Computed values

Calculations on a surface O atom (bonded to Si, and to O of the adsorbate; 1.8 Å below the adsorbate-free surface's top heavy atom) beside adsorbed atomic O on alpha-quartz SiO₂(0001) bearing 9.7 geminal silanol groups per square nanometer (coverage 0.70 per nm²) with r2SCAN ΔSCF on r2SCAN+rVV10 geometries (remark: its lab check passed, but had no case like this; at best metastable, as a reacted form is lower; a bond of the surface opens) yield an initial-state part of BE(O 1s) − BE(substrate O 1s) of 1.36 eV.
Calculations on an O atom (bonded to O of the surface; accepting 2 H bonds from O) of adsorbed atomic O on hydroxylated α-Al2O3(0001), with 15.3 bridging OH per nm² (coverage 0.73 per nm²) with r2SCAN ΔSCF on r2SCAN+rVV10 geometries (remark: not checked against measurements) yield an initial-state term of ΔEB(O 1s) relative to O attached to 2 H in H₂O gas of -1.46 eV.